DD-PBE0 on HSE06 geometries predicts that a defect pair of a lithium dopant on a zinc site and a lithium dopant on a zinc site in wurtzite zinc oxide (P6<sub>3</sub>mc) (charge -1, spin 1/2, about C1 symmetry, nucleus: O with 4 Zn at 1.95 to 1.99 Å, 3.06 Å from the atom with the most spin) has an isotropic ¹⁷O hyperfine coupling a of -2.53 MHz, an axial ¹⁷O hyperfine coupling b (A∥ = a + 2b) of -4.46 MHz, a quadrupole coupling eQVzz/h of ¹⁷O of -0.46 MHz and a net spin on the atom (in its Voronoi cell) of 0.023 electrons.

r²SCAN+rVV10 predicts that Y,H-codoped polar orthorhombic HfO<sub>2</sub> (Pca2₁) with Y on 6.25% of cation sites and H on 3.12% of anion sites (stress-free, one quasi-random Hf30Y2O62H2 cell) has an effective coordination number of H of 3.0 and a mean bond length of H of 2.136 Å.

r²SCAN+rVV10 gives a single Cu atom adsorbed at an A-type, square-microfaceted step of Au(111) (remark: this method missed its lab check on metal adatoms) an adsorption energy at the step's foot, from the free atom (negative if bound) of -3.798 eV.

r²SCAN gives the interstitial-substitutional C-S pair (S on the Mo site) in Mo (molybdenum) (Im-3m) (108-site supercell) (remark: not checked against measurements; the interaction reaches far, so further shells and periodic images may matter) a binding energy (of the most stable configuration found, positive if they attract) of 0.941 eV.

r²SCAN predicts that an O atom (bonded to 1 In and 1 Ga; to 1 In and 2 Ga without the defect; 3.29 Å from the defect) at an O vacancy holding one H (charge +1; as H on metal; the missing O was bonded to 2 In and 1 Ga; nearest metals Ga at 1.7 Å, In at 2.2 Å, In at 2.3 Å, In at 3.6 Å and In at 3.7 Å) in amorphous InGaO_x (In/Ga = 1/1) (remark: not checked against measurements; a learned potential made the glass; without the cell's charged background, about 0.2 eV higher per unit of positive charge; with the core hole its sign may differ) has an initial-state O 1s binding-energy shift (relative to its element's mean in the defect-free film) of 0.04 eV and an initial-state O 1s binding-energy shift (relative to the same atom without the defect) of 0.09 eV.

r²SCAN gives an O atom (bonded to 1 Ga and 3 Zn; to 1 Ga and 2 Zn without the defect; 3.48 Å from the defect) at an O vacancy holding one H (charge -1; as H on metal; the missing O was bonded to 3 Ga; nearest metals Ga at 1.5 Å, Ga at 1.9 Å, Ga at 2.0 Å, Zn at 2.5 Å and Zn at 3.4 Å) in amorphous GaZnO_x (Ga/Zn = 1/2) (remark: such values missed their lab check; a learned potential made the glass; it may ionize in a larger cell; metals trap two of the electrons, and in HSE06 such forms are almost never as stable as charge +1) a quadrupole coupling C_Q of ¹⁷O of 2.58 MHz and a field-gradient asymmetry η of 0.84.

HSE06 predicts that a defect pair of gold at a substitutional site and a hydrogen interstitial in diamond cubic silicon (in its lowest form at each charge) has a lowest principal value of the elastic dipole (positive if it expands the crystal) (charge -1, Fermi level at the valence band top) of -1.3 eV, a middle principal value of the elastic dipole (positive if it expands the crystal) (charge -1, Fermi level at the valence band top) of 2.0 eV and a highest principal value of the elastic dipole (positive if it expands the crystal) (charge -1, Fermi level at the valence band top) of 8.4 eV.

r²SCAN gives a gold dopant on a scandium site in ScAl (Pm-3m) (rich limits set by the pure elements or spontaneous vacancies, ignoring other compounds) (remark: not checked against measurements) a solution energy (Sc-rich, Au from bulk Au) of 0.41 eV and a solution energy (Al-rich, Au from bulk Au) of -0.58 eV.

r²SCAN on HSE06 geometries predicts that S on O's site next to interstitial O in alpha-quartz SiO2 (P3221) (charge -1, spin 1/2, about C1 symmetry, nucleus: O with 2 Si at 1.61 to 1.62 Å, 2.8 Å from the atom with the most spin) (remark: this charge is never the stable one; in a test radical the isotropic part was over 25% off the all-electron value) has an isotropic ¹⁷O hyperfine coupling a of -6.50 MHz and an axial ¹⁷O hyperfine coupling b (A∥ = a + 2b) of -2.85 MHz.

HISS gives a copper dopant on an yttrium site in bixbyite yttrium oxide (on the Y site with 6 O neighbours at a mean 2.28 Å, net spin 1 μB at charge +1 and 2 μB at charge 0, in a metastable form at charge 0) (remark: the host also self-traps holes; such barriers missed their lab check, and real ones can be far lower) a Marcus capture barrier (hole capture at charge 0) of 0.00 eV.

HSE06+D3(BJ)//r²SCAN+rVV10 gives a 4-atom Bi cluster on monolayer 1T-SnS2 (lowest form found, unreacted with the surface) (remark: the same calculation in r2SCAN+rVV10 missed its lab check) a binding energy per atom against free atoms (positive if bound) of 2.32 eV and an energy to split into adsorbed clusters of 2 and 2 atoms of 3.20 eV.

PBEsol predicts that Mn/Al(111) (single adatom, 1.5% biaxial tensile strain) (remark: not checked against measurements) has a hopping diffusion barrier in the easiest direction of 0.050 eV.